InPt3Rh, (001) thin film, ~8 Å thick ({110} of the parent tetragonal lattice)
functional: rev-vdW-DF2
density of electronic states g(E) within roughly 0.2 eV on either side of the Fermi level: 1.096 states/eV per atom

Sc4GaC2Sb (P-6m2), (11-20) surface, 5.0 Å film
functional: PBEsol
density of electronic states g(E) within roughly 0.2 eV on either side of the Fermi level: 0.418 states/eV per atom

NiTaHf2(110) (P4/mmm, tetragonal), 6.6-Å-thick slab
functional: r2SCAN+rVV10
density of electronic states g(E) within roughly 0.2 eV on either side of the Fermi level: 0.897 states/eV per atom

YB4(101) (P4/mbm, tetragonal), 5.2-Å-thick slab
functional: HSE12s
density of electronic states g(E) within roughly 0.2 eV on either side of the Fermi level: 0.260 states/eV per atom

Ni2PtCoSi5 (P3m1, trigonal)
functional: TASK
density of electronic states g(E) within roughly 0.2 eV on either side of the Fermi level: 0.344 states/eV per atom

NiRu2Mo3(11-20) (P-6m2, hexagonal), 6.8-Å-thick slab
functional: PBEsol
density of electronic states g(E) within roughly 0.2 eV on either side of the Fermi level: 1.103 states/eV per atom

MoNb(001) (Fd-3m, cubic), 12.8-Å-thick slab
functional: HISS
density of electronic states g(E) within roughly 0.2 eV on either side of the Fermi level: 0.736 states/eV per atom

AgPd6Fe2, (001) thin film, around 8 Å in thickness, indices relative to the ordered structure's axes, outermost Fe exchanged for Ni
functional: rev-vdW-DF2
density of electronic states g(E) within roughly 0.2 eV on either side of the Fermi level: 1.446 states/eV per atom
spin polarization near EF: -55.65 %
maximum atom-resolved spin moment: 0.976 μ_B

PtTe5, (100) film, about 10 Å thick
functional: PBEsol
density of electronic states g(E) within roughly 0.2 eV on either side of the Fermi level: 0.616 states/eV per atom

AuPd2 (C2/c, monoclinic)
functional: OFR2
density of electronic states g(E) within roughly 0.2 eV on either side of the Fermi level: 1.758 states/eV per atom

InNiMg(100) (Pnma, orthorhombic), 12.8-Å-thick slab
functional: PBEsol
density of electronic states g(E) within roughly 0.2 eV on either side of the Fermi level: 0.614 states/eV per atom

Pt3Te2(0001) (R32, rhombohedral), 10.6-Å-thick slab
functional: r2SCAN+SOC
density of electronic states g(E) within roughly 0.2 eV on either side of the Fermi level: 0.505 states/eV per atom

LaMg8Sb6(10-11) (R-3, rhombohedral), 13.3-Å-thick slab
functional: r2SCAN+SOC
density of electronic states g(E) within roughly 0.2 eV on either side of the Fermi level: 0.341 states/eV per atom

La6Al7 (R-3m), (10-11) surface, 9.9 Å film
functional: PBEsol
density of electronic states g(E) within roughly 0.2 eV on either side of the Fermi level: 0.944 states/eV per atom

BaGa3Al (I4mm)
functional: rev-vdW-DF2
density of electronic states g(E) within roughly 0.2 eV on either side of the Fermi level: 0.292 states/eV per atom

Cu3Ni(110) (P4/mmm, tetragonal), 5.3-Å-thick slab
functional: r2SCAN
density of electronic states g(E) within roughly 0.2 eV on either side of the Fermi level: 0.695 states/eV per atom

Mg4AgIn5, (110) film, about 9 Å thick
functional: PBEsol
remark: doubtful
density of electronic states g(E) within roughly 0.2 eV on either side of the Fermi level: 0.507 states/eV per atom

InCoIrSc(110) (F-43m, cubic), 8.9-Å-thick slab
functional: r2SCAN+rVV10
density of electronic states g(E) within roughly 0.2 eV on either side of the Fermi level: 0.716 states/eV per atom

RhCr(110) (P4/mmm, tetragonal), 7.4-Å-thick slab
functional: r2SCAN+rVV10
density of electronic states g(E) within roughly 0.2 eV on either side of the Fermi level: 1.164 states/eV per atom
spin polarization near EF: 55.63 %
maximum atom-resolved spin moment: 3.729 μ_B

PdIr2Cr(11-20) (R-3m, rhombohedral), 4.0-Å-thick slab
functional: HSE06
density of electronic states g(E) within roughly 0.2 eV on either side of the Fermi level: 0.477 states/eV per atom

NiScMg (P-62m, hexagonal)
functional: optPBE-vdW
density of electronic states g(E) within roughly 0.2 eV on either side of the Fermi level: 0.947 states/eV per atom

GaAlAsSb (Cm)
functional: PBEsol
density of electronic states g(E) within roughly 0.2 eV on either side of the Fermi level: 0.354 states/eV per atom
Fermi velocity averaged over the Fermi surface: 9.794 10⁵ m/s

Hf3ZrIn3 (P63/m), (0001) surface, 7.5 Å film
functional: HSE06
density of electronic states g(E) within roughly 0.2 eV on either side of the Fermi level: 0.836 states/eV per atom

TiTe5 (Cmcm, orthorhombic), free-standing 2D crystal, number of layers: 2
functional: LDA
density of electronic states g(E) within roughly 0.2 eV on either side of the Fermi level: 0.121 states/eV per atom

Rh2CeGe2(100) (I4/mmm, tetragonal), 4.1-Å-thick slab
functional: HSE06
density of electronic states g(E) within roughly 0.2 eV on either side of the Fermi level: 0.581 states/eV per atom

GaMnNi2 (I4/mmm, tetragonal)
functional: PBEsol
density of electronic states g(E) within roughly 0.2 eV on either side of the Fermi level: 0.444 states/eV per atom
Fermi velocity averaged over the Fermi surface: 4.527 10⁵ m/s
spin polarization near EF: 6.97 %
maximum atom-resolved spin moment: 3.165 μ_B
measured: GaMnNi2 (L2_1, Fm-3m): ordered moment = 2.74 μB (for Mn, extrapolated to 0 K, polarised neutron scattering)

Al3PtCo2 (P4/mmm, tetragonal)
functional: optB86b-vdW
density of electronic states g(E) within roughly 0.2 eV on either side of the Fermi level: 0.336 states/eV per atom

CoPt2Ni2 (R3m), (11-20) surface, 9.2 Å film
functional: r2SCAN
density of electronic states g(E) within roughly 0.2 eV on either side of the Fermi level: 0.917 states/eV per atom
spin polarization near EF: -43.76 %
maximum atom-resolved spin moment: 2.197 μ_B

Al5AgCo4 (P4/mmm, tetragonal)
functional: HISS
density of electronic states g(E) within roughly 0.2 eV on either side of the Fermi level: 0.252 states/eV per atom

ScPdGa (P-6m2), (11-20) surface, 6.5 Å film
functional: HSEsol
density of electronic states g(E) within roughly 0.2 eV on either side of the Fermi level: 0.688 states/eV per atom

Ir4Rh4Ni (I4/mmm)
functional: r2SCAN+rVV10
density of electronic states g(E) within roughly 0.2 eV on either side of the Fermi level: 1.185 states/eV per atom

Sn4CdSe5, (001) thin film, ~15 Å thick ({100} of the parent cubic lattice), outermost Se replaced by Te
functional: vdW-DF3-opt1
density of electronic states g(E) within roughly 0.2 eV on either side of the Fermi level: 0.304 states/eV per atom